Simulation summary

Formula; Case; Functional; Remark; non-dissociative adsorption energy (negative if bound) [eV]
pristine TiN(100); "MoO2Cl2 adsorbed on a full inhibitor layer of trimethoxy(phenyl)silane (bound by SiPh(OMe)3 → SiC8H11O2* + CH3O*; 1.1 per nm²), less one molecule per cell,, surface cell area 1.78 nm²"; r2SCAN+rVV10; not checked against measurements; -5.10
amorphous Si3N4 with 4.3 NH2 and 4.3 NH per nm²; "MoO2Cl2 adsorbed on a full inhibitor layer of CF3C2H4SH (bound by CF3C2H4SH + NH2* → C3H4SF3* + NH3; 3.4 per nm²), less one molecule per cell,, 1.16 nm² cell"; rev-vdW-DF2//r2SCAN+rVV10; "not checked against measurements; one patch of a glass that a learned potential made; the reference layer relaxed to a lower form; the slab has a lower form"; -0.67
bare Si0.5Ge0.5(100), with buckled dimers (p(2×2)); SiCl4 adsorbed, 1.22 nm² cell; r2SCAN+rVV10; "not checked against measurements; one random arrangement of the alloy"; -0.45
amorphous Ta₂O₅ with 4.7 OH per 100 Å² of surface; bis(cyclopentadienyl)dimethylhafnium adsorbed, surface cell area 1.27 nm²; r2SCAN+rVV10; "not checked against measurements; one patch of a glass that a learned potential made; the slab has a lower form"; -1.39
amorphous HfO₂ with 6.7 OH per 100 Å² of surface; "tetrakis(dimethylamido)hafnium adsorbed on a full inhibitor layer of butanethiol (bound by BuSH + OH* → C4H9S* + H2O; 3.3 per nm²), less one molecule per cell,, surface cell area 1.19 nm²"; optB88-vdW//r2SCAN+rVV10; "not checked against measurements; one patch of a glass that a learned potential made"; -1.09
amorphous SiO₂ with 4.1 OH per 100 Å² of surface; "tetrakis(ethylmethylamido)hafnium adsorbed on a full inhibitor layer of bis(dimethylamino)dimethylsilane (bound by SiMe2(NMe2)2 + H* → SiC4H12N* + C2H7N; 2.1 per nm²), surface cell area 1.45 nm²"; HSE06-D3(BJ)//r2SCAN+rVV10; "not checked against measurements; one patch of a glass that a learned potential made; the slab has a lower form"; -0.86
CoSi₂(111) (bare, Si-Co-Si termination); HfCl4 adsorbed, surface cell area 1.10 nm²; r2SCAN+rVV10; not checked against measurements; -1.15
W (110), bare; "tetraisopropoxohafnium adsorbed on a full inhibitor layer of bis(dimethylamino)dimethylsilane (bound by SiMe2(NMe2)2 → SiC4H12N* + C2H6N*; 1.3 per nm²), surface cell area 1.48 nm²"; optB88-vdW//r2SCAN+rVV10; not checked against measurements; -1.21
amorphous Al2O3 with 7.2 OH per nm²; "tricarbonyl(cycloheptatriene)molybdenum adsorbed on a full inhibitor layer of (dimethylamino)trimethylsilane (bound by SiMe3(NMe2) + H* → SiC3H9* + C2H7N; 2.7 per nm²), 1.11 nm² cell"; optB88-vdW//r2SCAN+rVV10; "not checked against measurements; one patch of a glass that a learned potential made; the slab has a lower form"; -1.02
Ru (0001), bare; "MoCl5 adsorbed on a full inhibitor layer of butanethiol (bound by BuSH → C4H9S* + ½ H2; 5.7 per nm²), less one molecule per cell,, surface cell area 1.57 nm²"; r2SCAN+rVV10; "not checked against measurements; it binds more strongly between the inhibitors; the adsorbed precursor is ionized, so this holds only at about one per cell"; -2.11
amorphous MoO₃ with 4.1 × 10¹⁴ OH/cm² (model of Mo native oxide); (benzene)(1,3-cyclohexadiene)ruthenium adsorbed, surface cell area 1.46 nm²; optB88-vdW//r2SCAN+rVV10; "not checked against measurements; one patch of a glass that a learned potential made"; -1.92
Cu (111), bare; (dimethylamino)dimethyl(3,3,3-trifluoropropyl)silane adsorbed, surface cell area 0.88 nm²; optB88-vdW//r2SCAN+rVV10; "not checked against measurements; crowded by its periodic images"; -1.02
Pt (111), bare; "HfCl4 adsorbed on a full inhibitor layer of 3-hexyne (bound by hexyne → C6H9* + ½ H2; 3.0 per nm²), less one molecule per cell,, surface cell area 1.67 nm²"; r2SCAN+rVV10; not checked against measurements; -1.52
hydroxylated monoclinic ZrO2(-111), with 4.5 bridging OH per nm²; "bis(ethylcyclopentadienyl)ruthenium adsorbed on a full inhibitor layer of 3-hexyne (bound by hexyne + H* → C6H11*; 3.0 per nm²), less one molecule per cell,, 1.33 nm² cell"; rev-vdW-DF2//r2SCAN+rVV10; "not checked against measurements; the reference layer relaxed to a lower form"; -0.63
amorphous TiO2 with 4.1 OH per nm²; "bis(ethylcyclopentadienyl)ruthenium adsorbed on a full inhibitor layer of ethanol (bound by EtOH + OH* → C2H5O* + H2O; 4.1 per nm²), 1.46 nm² cell"; HSE06-D3(BJ)//r2SCAN+rVV10; "not checked against measurements; one patch of a glass that a learned potential made"; -0.86
bare Si(100) in the p(2×2) buckled-dimer reconstruction; SnCl4 adsorbed, surface cell area 1.18 nm²; r2SCAN+rVV10; a lower, reacted state exists; -0.48
Mo (110), bare; "MoOCl4 adsorbed on a full inhibitor layer of butanethiol (bound by BuSH → C4H9S* + ½ H2; 5.9 per nm²), less one molecule per cell,, surface cell area 1.54 nm²"; rev-vdW-DF2//r2SCAN+rVV10; "not checked against measurements; its electronic state is in doubt; the inhibitors move aside, over an unknown barrier"; -4.45